Calculated properties

V4InZnC2 (P-6m2)
functional: MACE-MPA-0 (machine-learned potential)
energy of formation: -0.39 eV per atom

LiTaSe3 (R3c)
functional: r2SCAN
remark: without LO-TO splitting
top optical phonon: 297 cm⁻¹